{"compound": "pristine monoclinic HfO2(-111)", "system": "surface Hf atom (bonded to 5 O, and to F of the adsorbate; 1.4 Å below the adsorbate-free surface's top heavy atom) beside reacted XeF2 (split into Xe (on Hf) and 2 × F (on Hf)), 0.76 nm⁻² coverage", "method": "PBEsol ΔSCF on r2SCAN+rVV10 geometries", "remark": "its lab check passed, but had no case like this; its calibration, in a metal, may not carry over; other products may be lower; less sure for a transition metal in a compound", "Hf 4f7/2 XPS peak position on a binding-energy scale zeroed at the adsorbate-free surface's vacuum level and calibrated with one measured line [eV]": 21.32}
{"compound": "am-SiO2 with a surface OH concentration of 4.1 per nm²", "system": "Hf atom (in H2HfO2; bonded to 2 O, and to 3 O of the surface) of the adsorbed product of the step O-H* + O-Hf(OH)3* → (O)2Hf(OH)2* + H2O (earlier: HfCl4 binds at O-H and loses Cl as HCl, then H2O replaces the grafted group's Cl with OH, releasing HCl (three times)), 0.69 nm⁻² coverage", "method": "PBEsol ΔSCF on r2SCAN+rVV10 geometries", "remark": "its lab check passed, but had no case like this; one small patch, and a learned potential made the glass; the surface is metastable, as it has a lower form; its calibration, in a metal, may not carry over; the product may have lower forms; less sure for a transition metal in a compound", "Hf 4f7/2 XPS peak position on a binding-energy scale zeroed at the adsorbate-free surface's vacuum level and calibrated with one measured line [eV]": 22.71}